compound, space group, system, method, remark, result
rhombohedral AsGa2P, "R3m, #160", -, PET-OMAD-S (machine-learned potential), -, volume 21 Å³/atom
trigonal hafnium titanium niobium nitride (HfTiNbN3), "P-3m1, #164", P-3m1 order with 33% unlike pairs, MS2, doubtful: it includes the strain energy of another functional's geometry, formation energy -1.6 eV/atom
cubic AuIn intermetallic, "Pm-3m, #221", -, WC, doubtful: it includes the strain energy of another functional's geometry, energy relative to the Cm structure -15.66 meV/atom
monoclinic titanium tin telluride (TiSnTe4), "P2/m, #10", -2% uniaxial strain along [010], PBE+D3(BJ), -, longest distance from Ti to its first shell of neighbours 2.761 Å; mean transverse strain 0.528 %